First-principles data

HfV6P4 (P-6m2) | HSE12s | density of states within about 0.4 eV of the Fermi energy: 0.557 states/eV per atom
NbRb2SeCl5 (I4mm, tetragonal), W-for-Nb substitution (WNb), 1/4 substitution | LDA (remark: doubtful: it includes the strain energy of another functional's geometry) | substitution energy: 2.2 eV